LDA predicts that cubic rocksalt (B1) AlN with lithium and phosphorus substituting 16.7% and 16.7% of the cations, respectively (stress-free, one quasi-random Al32Li8P8N48 cell) (remark: not checked against measurements) has a cell parameter a of 4.021 Å. LDA gives SrTiO$_{3}$ in the perovskite structure with 6 Ca and 6 Hf substituting for Sr and Ti, respectively, per 8 f.u. (one quasi-random cell, stress-free, space group P1, pseudocubic axes a ≤ b ≤ c) (remark: not checked against measurements) a lattice parameter along the a axis of 3.913 Å, a b of 3.921 Å, a c of 3.944 Å and a volume per f.u. of 60.48 Å³. r²SCAN gives layered hexagonal AlN co-doped with 16.7 cat% Mg and 16.7 cat% Hf, held flat (clamped to the wurtzite phase's (0001) plane at -1% biaxial strain, one quasi-random Al32Mg8Hf8N48 cell) (remark: not checked against measurements) a cell parameter a of 3.207 Å and a lattice parameter c of 4.587 Å. r2SCAN+rVV10 predicts that rutile TiO2 with 2 Sc for Ti and 1 O vacancy in 8 formula units (lowest arrangement found, (101) film clamped to the lattice of IrO2, space group P1, the ideal rutile cell's axes) (remark: not checked against measurements; the film keeps a shear from its dopants' order) has a lattice parameter along the a axis of 4.637 Å, a b of 4.477 Å and a c of 3.077 Å. r2SCAN+rVV10 gives perovskite SrTiO$_{3}$:Ba (4 Ba_Sr per 8 f.u.) (one quasi-random cell, (110) film at -2% biaxial strain, space group Ama2, pseudocubic axes a ≤ b) (remark: not checked against measurements; for one orientation of the dopants) a lattice parameter along the a axis of 3.938 Å, a b of 3.938 Å, a c of 3.871 Å, a volume per f.u. of 59.99 Å³, a mean bridging-anion bond angle between neighbouring octahedra of 174.6 degrees and a greatest deviation of any interaxial angle from 90° of 1.9 degrees. LDA predicts that rock salt Zn0.67Mg0.33O with Li on 4.17% of the cation sites and compensating vacancies on 2.08% of the O sites (stress-free, one quasi-random Zn30Mg16Li2O47 cell) (remark: not checked against measurements) has a cell parameter a of 4.190 Å. r²SCAN predicts that La-doped rocksalt Zn$_{0.67}$Mg$_{0.33}$O with La on 4.17% of cation sites and charge-compensating cation vacancies on 2.08% (stress-free, one quasi-random Zn29Mg16La2O48 cell) (remark: not checked against measurements) has a cell parameter a of 4.304 Å. LDA predicts that cobalt-doped ZnO, hexagonal BN-like polymorph with planarity enforced, 8.33% cation-site doping (stress-free, one quasi-random Zn44Co4O48 cell) (remark: not checked against measurements) has a cell parameter a of 3.370 Å and a lattice parameter c of 4.409 Å. r2SCAN+rVV10 gives boron- and fluorine-doped TiO$_{2}$ anatase (1 B in place of titanium and 1 F in place of oxygen in 16 formula units) (lowest arrangement found, stress-free, space group P1, the ideal anatase cell's axes a ≤ b) (remark: not checked against measurements) a lattice parameter along the a axis of 3.780 Å, a b of 3.787 Å, a c of 9.450 Å, a volume per f.u. of 33.81 Å³ and a greatest deviation of any interaxial angle from 90° of 0.9 degrees. r2SCAN+rVV10 predicts that cubic rocksalt (B1) GaN with lithium and tantalum substituting 4.17% and 4.17% of the cations, respectively (stress-free, one quasi-random Ga44Li2Ta2N48 cell) (remark: not checked against measurements) has a cell parameter a of 4.226 Å. PBEsol gives layered hexagonal AlN co-doped with 8.33 cat% Zn and 8.33 cat% Hf, held flat (clamped to the wurtzite phase's (0001) plane at 0% biaxial strain, one quasi-random Al40Zn4Hf4N48 cell) (remark: not checked against measurements) a cell parameter a of 3.169 Å and a lattice parameter c of 4.520 Å. LDA gives layered hexagonal (held flat) Zn0.67Mg0.33O with Na on 8.33% of the cation sites and compensating vacancies on 4.17% of the O sites (stress-free, one quasi-random Zn28Mg16Na4O46 cell) (remark: not checked against measurements) a cell parameter a of 3.442 Å and a lattice parameter c of 4.299 Å. LDA gives In-doped layered hexagonal Zn$_{0.67}$Mg$_{0.33}$O with charge-compensating cation vacancies (In on 4.17%, vacancies on 2.08% of cation sites), layers held flat (stress-free, one quasi-random Zn29Mg16In2O48 cell) (remark: not checked against measurements) a cell parameter a of 3.423 Å and a lattice parameter c of 4.305 Å. PBEsol gives Ga-doped layered hexagonal Zn$_{0.67}$Mg$_{0.33}$O with charge-compensating cation vacancies (Ga on 4.17%, vacancies on 2.08% of cation sites), layers held flat (stress-free, one quasi-random Zn29Mg16Ga2O48 cell) (remark: not checked against measurements) a cell parameter a of 3.443 Å and a lattice parameter c of 4.348 Å. LDA gives rock salt GaN with Zn on 25% of the cation sites and Sn on 25% of the cation sites (stress-free, one quasi-random Ga24Zn12Sn12N48 cell) (remark: not checked against measurements) a cell parameter a of 4.364 Å. PBEsol gives SrHfO$_{3}$ (perovskite) with 2 K_Sr and 1 O-site vacancy per 8 f.u. (lowest arrangement found, stress-free, space group Pm, pseudocubic axes a ≤ b ≤ c) (remark: not checked against measurements) a lattice parameter along the a axis of 4.080 Å, a b of 4.085 Å, a c of 4.090 Å, a volume per f.u. of 68.17 Å³, a mean bridging-anion bond angle between neighbouring octahedra of 161.3 degrees and a greatest deviation of any interaxial angle from 90° of 0.1 degrees.